In-Ga-Zn oxide (amorphous, 2:3:1 metal atomic ratio), O atom (neighbours Ga at 1.87 Å (which has 4 O), In at 2.10 Å (4 O), In at 2.25 Å (6 O); 3.1 Å from the defect) at an O vacancy holding one H (charge 0; as H on metal; the missing O was bonded to 2 In, 1 Ga and 1 Zn; nearest metals In at 1.9 Å, In at 2.0 Å, In at 2.6 Å, In at 2.8 Å and Ga at 3.4 Å) by LAK on r²SCAN geometries (remark: a learned potential made the glass; this form is never the stable one in HSE06) -> s-projected atomic spin population (PAW sphere) 0.008 electrons, spin-up minus spin-down p occupancy of the atom's PAW sphere 0.089 electrons
amorphous In-Ga-Zn oxide (In:Ga:Zn = 1:3:2), In atom (neighbours O at 2.04, 2.16, 2.18, 2.21, 2.21 and 2.30 Å; nearest metal Ga at 2.98 Å; 4.09 Å from the defect) at interstitial H (charge 0; as H on metal; nearest metals Zn at 1.6 Å, Ga at 2.5 Å, Zn at 2.8 Å, Ga at 3.0 Å and In at 3.2 Å) by LAK on r²SCAN geometries (remark: a learned potential made the glass; the structure isn't a minimum in HSE06; this form is never the stable one in HSE06) -> s-projected atomic spin population (PAW sphere) -0.001 electrons, spin-up minus spin-down p occupancy of the atom's PAW sphere 0.000 electrons, d component of the site-projected spin magnetisation (PAW sphere) 0.001 electrons